Calculated properties

At the r2SCAN level, charge-compensated Sc-doped tetragonal Hf₀.₅Zr₀.₅O₂ (P42/nmc) with Sc on 12.5% of cation sites and vacancies on 3.12% of O sites (lattice-matched to the polar phase's (111) plane under -2% biaxial strain, own minimum-energy orientation, cation disorder from a single Hf₁₄Zr₁₄Sc₄O₆₂ SQS) (remark: the same calculation in r2SCAN+rVV10 missed its lab check; the polar phase is strongly distorted; the tetragonal cell has distorted in this method) shows an energy relative to the polar Pca21 film of -4.5 meV per formula unit.

At the r2SCAN level, Ga-substituted polar orthorhombic ZrO₂ with Ga on 6.25% of cation sites and 1.56% of the O sites vacant to compensate it (lattice-matched to the polar phase's (001) plane under +2% biaxial strain, own minimum-energy orientation, cation disorder from a single Zr₃₀Ga₂O₆₃ SQS) (remark: not checked against measurements) shows an energy relative to the polar Pca21 film of -10.8 meV per formula unit.